{"compound": "one Al atom on unsupported 1T-PtSe2 monolayer with one missing Pt atom", "system": "landing site when arriving from above", "method": "r2SCAN+rVV10", "Bader charge on the Al atom [e]": 1.20, "site-projected moment of Al (Hirshfeld scheme) [μB]": 0.01, "net spin moment [μB]": 1, "minimum Al–Se distance [Å]": 2.45, "minimum Al–Pt distance [Å]": 2.81}
{"compound": "clean RuAl(110) surface", "system": "surface Al atom (bonded to 6 Ru and 4 Al, and to Pt of the adsorbate; 0.2 Å below the adsorbate-free surface's top heavy atom; one of 2 alike) beside intact adsorbed Pt(MeCp)Me3, adsorption density 1.00 nm⁻²", "method": "r2SCAN on r2SCAN+rVV10 geometries", "remark": "partly dissociated, with a bond stretched by over 18%; at best metastable, as a reacted form is lower", "initial-state Bader charge of Al (no core hole) [e]": 1.97, "final-state Bader charge of Al, including the core-hole charge [e]": 0.70, "CLS_max − CLS_min for Al 2p3/2 over like atoms (initial state) [eV]": 0.24}
{"compound": "TaC", "space_group": "Fm-3m", "system": "Al migration by the vacancy mechanism, on C's site, paired with a vacancy of C", "method": "r2SCAN meta-GGA", "QB(Al, TS) from Bader charge analysis [e]": 0.87, "m_Al at the TS [μB]": 0.0, "saddle-point relaxation volume [Å^3]": 15.3, "shortest Al–C separation in the transition-state geometry [Å]": 1.91, "shortest Al–Ta separation in the transition-state geometry [Å]": 2.42}
{"compound": "bare α-Al2O3 (0001) substrate", "system": "surface Al atom (bonded to 6 O; 0.7 Å below the adsorbate-free surface's top heavy atom) beside the adsorbed product of the step SiMe2(NMe2)2 → SiMe2(NMe2)* + NMe2*, adsorption density 0.73 nm⁻²", "method": "r2SCAN on r2SCAN+rVV10 geometries", "remark": "the product may have lower forms", "initial-state Bader charge of Al (no core hole) [e]": 2.49, "final-state Bader charge of Al, including the core-hole charge [e]": 2.92}